## Cs2Rb2Cl3Br (P4mm), -0.8% biaxial strain in the (100) plane
PET-MAD-S 1.6 (machine-learned potential) results
E_strain: 0.496 meV atom⁻¹
mean in-plane stress σ∥ (positive = tensile): -0.304 GPa

## TiSnS4 (Imma), +1% uniaxial strain along [001]
DFT-LDA results
E_strain: 0.305 meV atom⁻¹
σ_uniaxial (tensile > 0): 0.498 GPa

## CaAgAs (P-62m), +1.6% biaxial strain in the (0001) plane
DFT (PBE) results
E_strain: 3.756 meV atom⁻¹
mean in-plane stress σ∥ (positive = tensile): 1.722 GPa

## ZrTi3Mo4Si8 (C2), -2.25% uniaxial strain along [100], other dimensions held
MACE-MPA-0 (machine-learned potential) results
remark: doubtful: it relaxed to a cell whose proportions differ from the given one's by over 8%
E_strain: 3.699 meV atom⁻¹
σ_uniaxial (tensile > 0): -3.349 GPa

## Zr2InB (P63/mmc), +3% shear strain between [11-20] and [1-100]
MACE-MPA-0 (machine-learned potential) results
E_strain: 1.869 meV atom⁻¹
shearing stress: 1.041 GPa

## In2GaAlSb4 (R3m), +3% biaxial strain in the (0001) plane, other dimensions held
DFT (PBEsol) results
E_strain: 18.48 meV atom⁻¹
mean in-plane stress σ∥ (positive = tensile): 2.915 GPa

## rocksalt indium mononitride (Fm-3m), +0.75% biaxial strain in the (001) plane
SevenNet-0 (machine-learned potential) results
E_strain: 0.972 meV atom⁻¹
mean in-plane stress σ∥ (positive = tensile): 1.565 GPa

## MgZnW2O8 (P2), -1% uniaxial strain along [001]
PET-OMAD-S (machine-learned potential) results
E_strain: 0.674 meV atom⁻¹
σ_uniaxial (tensile > 0): -1.994 GPa

## Hf2ZrTiO8 (P-42m), -1.5% biaxial strain in the (001) plane, other dimensions held
PET-OMAD-S (machine-learned potential) results
E_strain: 8.361 meV atom⁻¹
mean in-plane stress σ∥ (positive = tensile): -8.810 GPa

## Mg2ZnO3 (P-3m1), +1.6% uniaxial strain along [0001], other dimensions held
PET-OMat-S+D3(BJ) (machine-learned potential) results
E_strain: 2.511 meV atom⁻¹
σ_uniaxial (tensile > 0): 5.192 GPa

## Sb4GaVO10 (Cm), -2.4% biaxial strain in the (001) plane, other dimensions held
DFT (PBE) results
E_strain: 7.451 meV atom⁻¹
mean in-plane stress σ∥ (positive = tensile): -3.115 GPa

## SnSi2Ge3 (Imm2), +2.4% biaxial strain in the (001) plane
GFN1-xTB (tight binding) results
E_strain: 8.491 meV atom⁻¹
mean in-plane stress σ∥ (positive = tensile): 2.271 GPa